the gas-phase dissociation Ti(SiH3)4⁺ (rearranged) → Ti(SiH3)3 + SiH3⁺ / ωB97M-V//ωB97X-D3(BJ) (remark: not checked against measurements; unsure, as CCSD(T) disagrees) / ΔE of dissociation at 0 K 4.54 eV
gas-phase dissociation ZnEt(SH)⁻ → Zn(SH) + C2H5⁻ / ωB97M-V//ωB97X-D3(BJ) (remark: not checked against measurements) / ΔE of dissociation at 0 K 3.19 eV
gas-phase dissociation MoCl4(PMe3)2⁻ → MoCl4(PMe3)⁻ + PMe3 / ωB97M-V//ωB97X-D3(BJ) (remark: not checked against measurements) / ΔE of dissociation at 0 K 1.41 eV
the gas-phase dissociation SO2F⁻ → SOF⁻ + O / ωB97M-V//ωB97X-D3(BJ) (remark: not checked against measurements) / ΔE of dissociation at 0 K 6.14 eV
the gas-phase dissociation CuCl(NCMe)⁻ → Cu(NCMe) + Cl⁻, NCMe: acetonitrile / ωB97M-V//ωB97X-D3(BJ) (remark: not checked against measurements) / ΔE of dissociation at 0 K 1.94 eV
gas-phase fragmentation of the IrF3Cl⁻ anion to IrF2Cl⁻ and atomic fluorine / ωB97M-V//ωB97X-D3(BJ) (remark: not checked against measurements; a ground state's spin is unsure) / ΔE of dissociation at 0 K 4.64 eV
the gas-phase dissociation TiMe⁻ → Ti + CH3⁻ / ωB97M-V//ωB97X-D3(BJ) (remark: not checked against measurements; a ground state's spin is unsure) / ΔE of dissociation at 0 K 2.80 eV
gas-phase dissociation TeCl(NHMe)⁺ → Te(NHMe) + Cl⁺ / ωB97M-V//ωB97X-D3(BJ) (remark: not checked against measurements) / ΔE of dissociation at 0 K 7.62 eV
the gas-phase dissociation MnO(OH)⁻ → Mn(OH) + O⁻ / ωB97M-V//ωB97X-D3(BJ) (remark: not checked against measurements) / ΔE of dissociation at 0 K 4.63 eV
gas-phase dissociation RuCpCl(CO)2⁻ → RuCl(CO)2 + Cp⁻ / ωB97M-V//ωB97X-D3(BJ) (remark: not checked against measurements) / ΔE of dissociation at 0 K 2.80 eV
gas-phase dissociation CuCp(PF3)⁺ → CuCp + PF3⁺ / ωB97M-V//ωB97X-D3(BJ) (remark: not checked against measurements) / ΔE of dissociation at 0 K 5.31 eV
I⁻ formation from gas-phase SnF2I⁻ by neutral loss of SnF2 / ωB97M-V//ωB97X-D3(BJ) (remark: not checked against measurements) / ΔE of dissociation at 0 K 1.54 eV
the gas-phase dissociation SnO2⁺ → SnO⁺ + O / ωB97M-V//ωB97X-D3(BJ) (remark: not checked against measurements; unsure, as CCSD(T) disagrees) / ΔE of dissociation at 0 K 0.93 eV
the gas-phase dissociation Al(OMe)3⁺ (rearranged) → Al(OMe)2⁺ + OCH3 / ωB97M-V//ωB97X-D3(BJ) (remark: not checked against measurements) / ΔE of dissociation at 0 K 2.62 eV
gas-phase dissociation Si(NH2)(OMe)2⁻ → Si(OMe)2 + NH2⁻ / ωB97M-V//ωB97X-D3(BJ) (remark: not checked against measurements) / ΔE of dissociation at 0 K 2.95 eV
the gas-phase dissociation MoO2(acac)2⁻ → MoO(acac)2 + O⁻, acac: acetylacetonato / ωB97M-V//ωB97X-D3(BJ) (remark: not checked against measurements; far from the other functionals) / ΔE of dissociation at 0 K 4.87 eV